First-principles data

We ran r²SCAN on HSE06 geometries on the Be$_\text{Si}$–Be$_\text{Si}$ center in 4H-silicon carbide (space group P6$_{3}$mc) (4H polytype, charge -1, spin 1/2, on the hexagonal site of Si and the hexagonal site of Si, about C1 symmetry, nucleus: Be with 3 C at 1.73 to 1.89 Å, part of the defect, 2.17 Å from the atom with the most spin) and found that its ⁹Be isotropic hyperfine interaction constant a is 4.01 MHz, its axial component b of the beryllium-9 hyperfine tensor (A∥ = A$_{iso}$ + 2b) is -1.53 MHz, its ⁹Be quadrupole coupling constant is 1.27 MHz and its integrated spin magnetization in the atom's Voronoi volume is 0.062 electrons.
We ran HSE06 on Be on Ga's site next to Si on Ga's site in beta-Ga2O3 (space group C2/m) (charge +1, spin 1/2, on the Ga site with 4 O at a mean 1.84 Å and the Ga site with 4 O at a mean 1.84 Å, about Cs symmetry, nucleus: Be with 3 O at 1.60 to 1.64 Å, part of the defect, 2.04 Å from the atom with the most spin) and found that its ⁹Be isotropic hyperfine interaction constant a is 1.74 MHz, its axial component b of the beryllium-9 hyperfine tensor (A∥ = A$_{iso}$ + 2b) is -0.93 MHz, its ⁹Be quadrupole coupling constant is 1.49 MHz, its quadrupolar asymmetry parameter η$_{Q}$ is 0.02, its integrated spin magnetization in the atom's Voronoi volume is -0.006 electrons and its s-orbital spin population in the atom's PAW sphere is -0.001 electrons.
We ran r²SCAN on HSE06 geometries on the N$_\text{C}$–Be$_\text{C}$ center in cubic diamond (carbon) (charge 0, spin 1/2, about Cs symmetry, nucleus: Be with 1 N at 1.62 Å and 3 C at 1.64 to 1.77 Å, part of the defect, 1.77 Å from the atom with the most spin) and found that its ⁹Be isotropic hyperfine interaction constant a is 3.32 MHz, its axial component b of the beryllium-9 hyperfine tensor (A∥ = A$_{iso}$ + 2b) is -3.32 MHz, its ⁹Be quadrupole coupling constant is -1.34 MHz and its integrated spin magnetization in the atom's Voronoi volume is 0.100 electrons.
We ran HSE06 on Be on Al's site next to C on N's site in wurtzite AlN (space group P63mc) (charge +1, spin 1/2, about Cs symmetry, nucleus: Be with 3 N at 1.68 to 1.71 Å and 1 C at 1.85 Å, part of the defect, 1.85 Å from the atom with the most spin) (remark: this charge is never the stable one) and found that its ⁹Be isotropic hyperfine interaction constant a is 1.55 MHz, its axial component b of the beryllium-9 hyperfine tensor (A∥ = A$_{iso}$ + 2b) is -0.65 MHz, its ⁹Be quadrupole coupling constant is 1.12 MHz, its quadrupolar asymmetry parameter η$_{Q}$ is 0.64, its integrated spin magnetization in the atom's Voronoi volume is -0.003 electrons and its s-orbital spin population in the atom's PAW sphere is -0.001 electrons.